| formula | system | method | remark | result |
|---|---|---|---|---|
| Cl substituting for Al at the Σ5 (310)[001] symmetric tilt grain boundary in L12 Al3Sc | substituting on the most compressed Al site, one solute atom per 1.06 nm² | r2SCAN meta-GGA | not checked against measurements | segregation energy E_seg (zero: solute substituting in bulk Al3Sc, negative: bound) -1.45 eV |
| S in place of an interfacial Sc atom in the Al3Sc(111)/Ru(0001) coincidence cell | substituting on the most open Sc site, one solute atom per 0.87 nm², matched at 3:13 surface cells, rotated by 16.1°, Ru strained by 2.7% and 2.7% | r2SCAN meta-GGA | not checked against measurements; an idealized interface, with no sites tried inside the Ru; the solute relaxes over 1 Å off that site | segregation energy E_seg (zero: solute substituting in bulk Al3Sc, negative: bound) -0.93 eV |
| substitutional P on Sc sites at the Al3Sc(111)/O-terminated α-quartz SiO2(0001) coincidence interface | one solute atom per 0.87 nm², matched at 3:4 surface cells, rotated by 30°, SiO2 strained by 1.7% and 1.7% | r2SCAN meta-GGA | not checked against measurements; an idealized interface, with no sites tried inside the SiO2; the partner has distorted; a lower structure may exist; the solute relaxes over 1 Å off that site | segregation energy at the most stable site, relative to a substitutional site in bulk Al3Sc (negative = favorable segregation) -3.41 eV |
| Al replacing Sc at the coincidence heterointerface of Al3Sc(111) and the N-terminated (0001) face of WC-prototype TaN | one antisite atom per 0.87 nm², matched at 1:4 surface cells, rotated by 0°, TaN strained by -1.6% and -1.6% | RPBE | not checked against measurements; an idealized interface, with no sites tried inside the TaN | segregation energy at the most stable site, relative to a substitutional site in bulk Al3Sc (negative = favorable segregation) -0.81 eV |
| S substituting for Al at the coincidence interface of Al3Sc(111) with Si-terminated 3C-SiC(111) | one solute atom per 1.16 nm², matched at 4:13 surface cells, rotated by 13.9°, SiC strained by 4.1% and 4.1% | DFT (PBEsol) | not checked against measurements; an idealized interface, with no sites tried inside the SiC | segregation energy at the most stable site, relative to a substitutional site in bulk Al3Sc (negative = favorable segregation) -1.41 eV |
| Cu on the Sc site at the coincidence interface between Al3Sc(111) and N-terminated TiN(111) | one solute atom per 0.87 nm², matched at 1:4 surface cells, rotated by 0°, TiN strained by -3.4% and -3.4% | r2SCAN meta-GGA | not checked against measurements; an idealized interface, with no sites tried inside the TiN | segregation energy at the most stable site, relative to a substitutional site in bulk Al3Sc (negative = favorable segregation) -0.47 eV |
| S substituting for Sc at the coincidence interface of Al3Sc(111) with Ti(0001) | one solute atom per 0.87 nm², matched at 1:4 surface cells, rotated by 0°, Ti strained by -1.6% and -1.6% | DFT (PBEsol) | not checked against measurements; an idealized interface, with no sites tried inside the Ti | segregation energy at the most stable site, relative to a substitutional site in bulk Al3Sc (negative = favorable segregation) -2.56 eV |
| Sc substituting for Al at the coincidence interface of Al3Sc(111) with two sheets of graphene | substituting for Al 0.6 Å from the interface plane, one antisite atom per 0.87 nm², matched at 3:16 surface cells, rotated by 30°, graphene strained by 1.8% and 1.8% | r2SCAN+rVV10 | not checked against measurements; an idealized interface, with no sites tried inside the graphene; the antisite atom relaxes over 1 Å off that site | segregation energy E_seg (zero: solute substituting in bulk Al3Sc, negative: bound) -1.20 eV |